Computed values

Task: estimate the EAM (force field) result for monoclinic FePt4Ni2Pd (space group Pm).
Answer: lowest optical phonon frequency at Γ (imaginary shown as negative) 48.34 1/cm